Calculated properties

Within DFT-r2SCAN, an O atom (bonded to 2 In and 2 Zn; 2.70 Å from the defect) at an O vacancy (charge +2; the missing O was bonded to 2 In and 1 Zn; nearest metals Zn at 2.0 Å, In at 2.1 Å, In at 2.3 Å, Zn at 2.7 Å and Zn at 3.1 Å) in amorphous InGaZnO4 (remark: not checked against measurements; a learned potential made the glass; without the cell's charged background, about 0.2 eV higher per unit of positive charge; with the core hole its sign may differ) is found to have an initial-state O 1s core-level shift (CLS) from the mean O binding energy in the defect-free film of 0.02 eV and an initial-state O 1s core-level shift (CLS) from the same atom's binding energy in the pristine structure of 0.46 eV.